Calculated properties

Crystal; Space group; Functional; Remark; Result
TiSn2S6; C2/m; r2SCAN+D3(BJ); -; "unit cell dimension a 13.38 Å; unit-cell edge length b 3.577 Å; c lattice constant 8.496 Å; density 4.032 g/cm³; avg. NN distance r_NN 2.497 Å; lattice angle β of the conventional cell 104.6 °"
TiNbLi2; P4/mmm; r²SCAN; doubtful: the cell and its end members may not have kept one structure; alloy formation enthalpy from the Pm-3m parent compounds NbLi and TiLi 14.20 meV atom⁻¹